Simulation summary

crystal & space group & system & theory & remark & result \\
\hline
monoclinic zirconium dioxide & P21/c & Ni_Zr center, net spin 2 μB at charge +2 and 1 μB at charge +1, in a metastable form at charge +2 & HSE06 & the same atoms are lower as another defect; such energies were too low in their lab check & vertical emission energy if radiative (electron capture at charge +2) 3.78 eV \\
initially clean Mo(100) with 5.1 S atoms added per nm² & - & recoil ejection of Mo from the surface, kick along the outward normal to the Mo atom, which has 9 Mo-Mo and 2 Mo-S bonds to the surface and lies 1.06 Å below the highest atom, 0.79 nm² cell at 0 K, one trajectory after a recoil of 7.681 eV & r2SCAN molecular dynamics & - & kinetic energy of the Mo along the normal (at 14.66 fs) 6.54 eV; kinetic energy of the Mo along the normal (at 27.67 fs) 5.16 eV; kinetic energy of the Mo along the normal (at 45.41 fs) 3.95 eV; kinetic energy of the Mo along the normal (at 65.81 fs) 2.89 eV; kinetic energy of the Mo along the normal (at 85.69 fs) 2.09 eV; kinetic energy of the Mo along the normal (at 115.42 fs) 1.28 eV \\
bond cleavage in H2O* to yield OH* and H* on Rh(211) with an acetylacetonate adlayer of 1.7 ligands nm⁻² & - & 1.78 nm² cell, acac: acetylacetonate & optB88-vdW//rev-vdW-DF2 & the same calculation in rev-vdW-DF2 missed its lab check on clean surfaces' barriers; any barrier to entering the layer is left out & energy of the transition state relative to the gas-phase reactant 0.01 eV \\
amorphous Ga2O3 & - & Ga atom (bonded to 4 O; 3.60 Å from the defect) at an O vacancy (charge 0; the missing O was bonded to 3 Ga; nearest metals Ga at 1.6 Å, Ga at 1.8 Å, Ga at 2.1 Å, Ga at 3.1 Å and Ga at 3.3 Å) & r2SCAN & not checked against measurements; a learned potential made the glass; with the core hole its sign may differ & initial-state Ga 1s binding-energy shift (relative to its element's mean in the defect-free film) 0.17 eV; initial-state Ga 1s binding-energy shift (relative to the same atom without the defect) -0.03 eV \\
bare ZrN(100) & - & ordered monolayer of the carboxylic acid C9H18O2 (R-COOH → RCOO* + ½ H2, R = octyl), 4.77 molecules per nm², 1 per cell & rev-vdW-DF2 & this kind of calculation missed its lab check; such tilts were far too large & tilt of the tails from the surface normal 30 degrees \\
initially bare Al(100), then modified (added F: 9.4 per nm²) & - & recoil ejection of AlF from the surface, kick along the outward normal to the group AlF as a whole, which has 4 Al-F bonds to the surface and whose Al lies 2.09 Å below the highest atom, 1.27 nm² cell at 0 K, one trajectory after a recoil of 10.63 eV, the departing fragment being the kicked atoms with any ligands that hung on them, less any that have broken away & r2SCAN molecular dynamics & may be off, as the trajectory didn't conserve energy well & kinetic energy of the departing fragment along the normal (at 8.11 fs) 9.07 eV; kinetic energy of the departing fragment along the normal (at 16.87 fs) 6.15 eV; kinetic energy of the departing fragment along the normal (at 27.41 fs) 4.26 eV; kinetic energy of the departing fragment along the normal (at 40.27 fs) 3.21 eV; kinetic energy of the departing fragment along the normal (at 56.7 fs) 2.28 eV; kinetic energy of the departing fragment along the normal (at 73.41 fs) 1.47 eV \\
amorphous In-Zn oxide (In:Zn = 1:2) & - & O atom (bonded to 2 In and 2 Zn at 1.85 to 2.18 Å), defect-free, quenched sample 7 & HSE06 on r2SCAN geometries & such values missed their lab check; a learned potential made the glass & quadrupole coupling C_Q of ¹⁷O -2.16 MHz \\
bare hexagonal La2O3(0001) & - & reaction La* + 3 HCl(g) + TMEDA(g) → La vacancy holding 3 H + LaCl3(TMEDA)(g) (TMEDA = tetramethylethylenediamine) at a top La atom (originally bonded to 6 O), 1.20 nm² cell & HSE06-D3(BJ)//r2SCAN+rVV10 & not checked against measurements & overall reaction energy per atom removed -3.19 eV \\
β-silicon nitride & - & Se_N center, 2c (on the threefold axis) N site, charge -1, no free-carrier scattering, 1e20 defects/cm³, averaged over directions & r2SCAN + T-matrix and Boltzmann transport & this method missed its lab check on dopants that give free carriers; the defect's scattering is probably a little low; may not be converged in the phonon mesh; this method makes the pure crystal's conductivity far too high & lattice thermal conductivity at 300 K (with only the defect's force-constant change) 108 W/(m K) \\
a-InGaZnO (In:Ga:Zn = 10:1:1) & - & O atom (bonded to 2 In, 1 Ga and 1 Zn; 2.96 Å from the defect) at an O vacancy holding one H (charge +1; as H on metal; the missing O was bonded to 2 In and 1 Ga; nearest metals Ga at 2.0 Å, In at 2.3 Å, In at 2.7 Å, Zn at 3.7 Å and Ga at 3.8 Å) & HSE06 on r2SCAN geometries & such values missed their lab check; a learned potential made the glass & quadrupole coupling C_Q of ¹⁷O 1.66 MHz \\
the reaction Hf(NH2)Br3* → HfBr3* + NH2* on Hf/N-terminated HfN(100) & - & - & r2SCAN+rVV10//rev-vdW-DF2 & this method puts whole depositions too far uphill & reaction energy (each species adsorbed separately) 1.28 eV \\
clean m-HfO2(-111) & - & Ge atom (in Cl3Ge; bonded to 3 Cl, and to O of the surface) of reacted GeCl4 (split into Cl3Ge (on Hf and O) and Cl (on Hf)), coverage 0.76 per nm² & r2SCAN ΔSCF on r2SCAN+rVV10 geometries & not checked against measurements; a 3p hole stands in for the 3d one; other products may be lower & initial-state part of the Ge 3d5/2 shift (relative to Ge bonded to 4 Cl in gaseous GeCl4) 0.04 eV \\
adsorbed SiH2I on Si-terminated NbSi2(10-12) carrying 16.3 pre-adsorbed F per nm² & - & 1.53 nm² cell & RPBE//rev-vdW-DF2 & the same calculation in rev-vdW-DF2 missed its lab check on clean surfaces; the surface itself rearranges; the layer rearranges into a higher form than its reference, and a lower one may exist; an adsorbed state may be short-lived; a bond is so stretched that an adsorbate may be little more than its pieces; the layer has a lower arrangement that the search missed; may include a further rebuilding of the surface; the clean surface was searched harder than the layer & change in adsorption energy from the clean surface (positive if weaker) 1.82 eV \\
ZnF2(110) & - & reaction Zn* + F* + Hacnac(g) → Zn(acnac)* + HF(g) (acnac = 4-iminopent-2-en-2-olate) at a top Zn atom (originally bonded to 5 F), 1.65 nm² cell & ωB97M-V//r2SCAN+rVV10 & not checked against measurements & reaction energy of the ligand's uptake -0.65 eV \\
(2×1) reconstruction of clean Si(001) & - & band of the bend of SiH bonded to C and two Si (mixed with the C-Si stretch of SiH bonded to C and two Cl; skeletal bend at C bonded to four Si; the higher in wavenumber of 2 such; one mode per cell) at the reacting site after the step SiH2Cl2(g) → SiHCl2* + H* (at the two atoms of one dimer (bare Si and bare C)), 2.4 nm² cell & rev-vdW-DF2 & the product may have lower forms & harmonic wavenumber 714 cm-1 \\
a-InGaZnO (In:Ga:Zn = 2:1:2) & - & O atom (bonded to 1 In, 1 Ga and 1 Zn; 3.22 Å from the defect) at an O vacancy (charge +2; the missing O was bonded to 1 In and 3 Zn; nearest metals Zn at 1.9 Å, Zn at 2.4 Å, Zn at 2.4 Å, In at 2.6 Å and Zn at 3.1 Å) & r2SCAN & not checked against measurements; a learned potential made the glass; without the cell's charged background, about 0.2 eV higher per unit of positive charge; with the core hole its sign may differ & initial-state O 1s binding-energy shift (relative to its element's mean in the defect-free film) -0.09 eV; initial-state O 1s binding-energy shift (relative to the same atom without the defect) -0.04 eV \\
third intermediate in the aqueous cleavage of the Si-N bond of Si(NH2)2(OH)-NH2 (a cluster model of silicon nitride) by HO2⁻ (keeping its O-O bond) & - & 3 further explicit waters, etchant at 1 mol/L, associative path; at this point: adduct & ωB97M-V/SMD//B3LYP-D4 & - & Si-N Wiberg bond order (bond to the leaving group) 0.35; intrinsic atomic orbital charge on the central Si 1.72 e; intrinsic atomic orbital charge on the leaving N -0.77 e \\
α-gallium(III) nitride & - & S_N-Li_Ga associate, net spin 2 μB at charge +1 and 1 μB at charge 0 & DD-r2SCAN + one-dimensional multiphonon theory with HSE06 coupling & from an extrapolated curve; such values missed their lab check badly, and real capture can be far faster & direct multiphonon capture cross-section at 300 K (hole capture at charge 0) 2.4e-14 cm² \\
BN & F-43m & Pt on B's site & DD-RSH-CAM & - & emission width at 300 K (hole capture at charge -1) 0.60 eV \\
ethyl mercaptan adsorbed on the clean (110) surface of copper & - & coverage 0.93 per nm², intact & rev-vdW-DF2 & the same calculation in r2SCAN+rVV10 missed its lab check & adsorption energy (negative if bound) -0.98 eV \\
water-solvated [Ga(C10H13N2O8)(H2O)] complex & - & octahedral, singlet, ligand bound by 2 amine N and 3 carboxyl O, protonated at carboxyl O; ligand, in any protonation state: ethylenediaminetetraacetate & B3LYP-D4/C-PCM with no outer waters & - & O-H bond length of the most positive H 0.972 Å; zero-point energy 729.6 kJ/mol; coordination number of Ga 6 \\
MFM capacitor at V = 0 (film: Pca21 ZrO2 (001), both electrodes: TiN (111) with Ti termination) & - & 8 cation planes thick, rock-salt TiN strained to fit the film, abrupt single-domain model, polarization counted from cubic fluorite, with 1 O added for each outermost cation at its top interface, polarized toward the top interface & RPBE on r2SCAN+rVV10 geometries & not checked against measurements & out-of-plane electric field in the film (negative if it opposes the polarization) 1.2 MV/cm \\
thermal ALD of Ni on Ni(111) from Ni(iPr-dad)2, then NH3, then H2 & - & doses: 10 Pa for 2 s then 100 Pa for 10 s then 100 Pa for 10 s, with 5 s purges, iPr-dad: 1,4-diisopropyl-1,4-diazabutadiene & a mean-field microkinetic model on rev-vdW-DF2 (worse than guessing on published processes) & this model missed its lab check; the model has no sink for the precursor's carbon, so any that stays limits growth; self-limited growth & net Ni growth per cycle (300 °C) 1.1 atoms/nm²; net Ni growth per cycle (400 °C) 1.1 atoms/nm² \\
bilayer of GaSe-type Ga2SSe (Se-Ga-Ga-S from the bottom) on SnS2 in AbC BaaB stacking & - & sites lettered from the bottom, anions in capitals, strained to a common lattice & LDA & not checked against measurements & energy relative to AbC AccA stacking 12.61 meV per unit cell; interlayer spacing between the facing atomic planes 3.000 Å; electrostatic potential step (vacuum above minus below) -171.8 mV; interlayer shear mode of rigid layers 16.2 cm-1; interlayer breathing mode of rigid layers 28.9 cm-1 \\
titanium disilicide & P6222 & C40 structure, in shear on (0001) along [-12-10], other stresses relaxed & r2SCAN & - & strain energy (at 1.4% shear strain) 0.9 meV/atom; strain energy (at 3.5% shear strain) 5.4 meV/atom; strain energy (at 7% shear strain) 21.2 meV/atom; strain energy (at 10.5% shear strain) 46.5 meV/atom; strain energy (at 14% shear strain) 79.1 meV/atom; strain energy (at 17.5% shear strain) 117.2 meV/atom \\
amorphous WO3 & - & reaction W-O + NH3 → W-NH2 + H-O of one molecule with one W-O bond, at one 1.94 Å bond picked for a low transition state, with the attacked W bonded to 5 O, and the leaving O to 2 W at an angle of 105° to the bond & r2SCAN+rVV10 & a learned potential made the glass; its cells are open ones, with large voids & computed gap of the cell at Γ (before the molecule comes) 2.65 eV; computed gap of the cell at Γ (with the molecule beside it, before it reacts) 2.67 eV; computed gap of the cell at Γ (at the transition state) 2.66 eV; computed gap of the cell at Γ (in the product) 2.61 eV \\
CH2CHCH2* → CH2CHCH* + H* on the Si-terminated MnP-type RhSi(011) surface (b < a < c setting) with 10.1 Si nm⁻² preadsorbed & - & 1.58 nm² cell & rev-vdW-DF2 & this method missed its lab check on clean surfaces' barriers; the surface itself rearranges; an adsorbed state may be short-lived; the search may have missed a lower arrangement of the layer & activation barrier from the adsorbed reactant 1.82 eV \\
bare W(110) slab & - & surface W atom (bonded to 10 W, and to S of the adsorbate; level with the adsorbate-free surface's top heavy atom; one of 3 alike) beside reacted SF4 (split into S (on W) and 4 × F (on W)), coverage 0.88 per nm² & RPBE ΔSCF on r2SCAN+rVV10 geometries & its lab check passed, but had no case like this; other products may be lower & core-level W 4f7/2 binding energy (from the Fermi level, calibrated to one measured line) 31.28 eV; core-level W 4f7/2 binding-energy shift (relative to the substrate's own line) -0.12 eV \\
amorphous InZnO_x (In/Zn = 1/1) & - & O atom (bonded to 3 In; 3.87 Å from the defect) at an O vacancy holding two H (charge +2; as one H on metal and a hydroxyl; the missing O was bonded to 2 In and 2 Zn; nearest metals Zn at 1.9 Å, In at 2.1 Å, Zn at 2.6 Å, In at 3.0 Å and In at 3.6 Å) & r2SCAN & such values missed their lab check; a learned potential made the glass & quadrupole coupling C_Q of ¹⁷O 3.70 MHz; field-gradient asymmetry η 0.36 \\
(0001) face of alpha-quartz SiO2 bearing 9.7 geminal silanols per square nanometer & - & etch step (*O)SiF3 + HCl(g) + NH3(g) → *OH + NH3(g) + SiClF3(g) (HCl breaking the last Si-O back bond, with NH3 as the proton's relay; once the site has reacted with 1 HF), 1.44 nm² cell & RPBE//r2SCAN+rVV10 & r2SCAN+rVV10 missed its lab check on barriers; a barrierless path may exist; a higher saddle may lie on the way; a proton is already shared or passed in the adsorbed state; the saddle covers only a later part of the step & activation barrier (from the adsorbed state) 2.18 eV; overall barrier (largest rise from any state to a later one, desorption included) 2.18 eV \\
SiO2 over Si3N4 & - & N atom (bonded to 3 Si at 1.71 to 2.06 Å; 3.2 Å from the defect's centre; 3.2 Å into the amorphous Si3N4 from the interface) at an O vacancy (charge -1; spin moment 1 μB; 0.3 Å into the amorphous Si3N4 from the interface) in a stack & r2SCAN ΔSCF on HSE06 geometries & atoms' shifts narrowly missed their lab check; one small model of the interface; the mean of any spin-split line; the carrier is trapped on other atoms nearby & core-level N 1s binding-energy shift (relative to the mean line inside the amorphous Si3N4 without the defect) -1.11 eV \\
the reaction HCOOH* → HCO* + OH* on Ru(0001) precovered with 1.9 chd per nm² & - & 1.59 nm² cell, chd: 1,3-cyclohexadiene & harmonic transition-state theory on RPBE//rev-vdW-DF2 & any barrier to entering the layer is left out & log10 of the reaction probability per collision from the gas (300 °C, if the layer doesn't block it) -9.7 \\